Computed values

compound & space group & method & enthalpy of formation [eV per atom] & experiment \\
\hline
stannite Cu2ZnGeS4 & I-42m & SG4 & -0.43 & - \\
Co6Ru2FeLa3 & C2/m, monoclinic & hybrid DFT (HSE06) & -0.12 & - \\
IrRu5 & P-62m, hexagonal & DFT-PBEsol & -0.04 & - \\
In4N2PAs & Pmm2, orthorhombic & TM & 0.08 & - \\
Ti8PbGe3 & Imm2 & DFT (r2SCAN) & -0.47 & - \\
diiron silicide (Fe2Si) & P-3m1, trigonal & DFT-PBEsol & -0.48 & Fe2Si (phase not stated): formation enthalpy = -77.9 kJ/mol \\
tantalum diarsenide (TaAs2) & P6422, hexagonal & OFR2 & -0.10 & - \\
Mg3CaO4 & Pmmm & r2SCAN-L & -2.87 & - \\
IrCaKH6 & F-43m, cubic & DFT (r2SCAN) & -0.60 & - \\
Pd2NiTi & P4/mmm, tetragonal & DFT (LDA) & -0.61 & - \\
WNb2B6 & R-3m, rhombohedral & optB88-vdW & -0.47 & - \\
Al6AgTi & P4/mmm, tetragonal & PET-OMAD-S (machine-learned potential) & -0.17 & - \\